When LaTiNbO6 [C2] is calculated with r²SCAN, the electrons per atom (filled shells, Nb 4d) is 2.5, the band centre from the valence band top (filled shells, Nb 4d) is -3.43 eV, the electrons per atom (filled shells, O 2p) is 4.8 and the band centre from the valence band top (filled shells, O 2p) is -1.89 eV.
We ran r²SCAN on NbVO5 [P21/c] and found that its distance to the next valence band is 0.00 eV.
When Au8In2Ge [Immm] is calculated with r²SCAN, the elastic constant (C44) is 22.0 GPa, the elastic constant (C55) is 28.8 GPa and the elastic constant (C66) is 13.9 GPa.
We ran r2SCAN shifted to the HSE06 gap on YIrH$_{6}$ [R$\bar{3}$m, No. 166] and found that its refractive index at long wavelengths is 2.51, its electronic permittivity is 6.29, its refractive index at 589 nm is 2.64, its birefringence at long wavelengths is 0.063, its birefringence at 589 nm is 0.078 and its Abbe number is 16.
When Ca5As3F [I4/mcm] is calculated with r²SCAN, the electrons per atom (filled shells, As 4s) is 1.8, the band centre from the valence band top (filled shells, As 4s) is -9.85 eV, the electrons per atom (filled shells, As 4p) is 5.0, the band centre from the valence band top (filled shells, As 4p) is -1.79 eV, the electrons per atom (filled shells, F 2p) is 5.8 and the band centre from the valence band top (filled shells, F 2p) is -7.70 eV.
When NaYPd$_{6}$O$_{8}$ [Pm$\bar{3}$, No. 200] is calculated with HSE06, the calculated band gap is 0.47 eV.
We ran r²SCAN on Y$_{2}$NiCuC [P4/mmm, No. 123] and found that its mean Bader basin volume (Y) is 15.8 Å³, its mean Bader basin volume (Ni) is 17.3 Å³, its mean Bader basin volume (Cu) is 25.9 Å³ and its mean Bader basin volume (C) is 13.3 Å³.
When Na$_{3}$PtGa$_{3}$O$_{8}$ [R$\bar{3}$m, No. 166] is calculated with r²SCAN, the nearest neighbours (Ga–O) is 2.01 Å, the nearest neighbours (Pt–O) is 2.02 Å and the nearest neighbours (Na–O) is 2.37 Å.